Computed values

| Formula | Symmetry | Case | Theory | Remark | ω$_{max}$(Γ) [cm^-1] |
|---|---|---|---|---|---|
| ZrCl4 | P2/c | +2.4% biaxial strain in the (010) plane, other dimensions held | PBE+D3(BJ) | without LO-TO splitting | 393 |
| ordered InP$_{0.5}$As$_{0.25}$Sb$_{0.25}$ | #160 | - | GFN1-xTB (tight binding) | without LO-TO splitting | 330 |
| hcp K | #194 | - | DFT (PBEsol) | without LO-TO splitting | 78 |
| Al$_3$Sn | #223 | - | DFT (PBE) | without LO-TO splitting | 327 |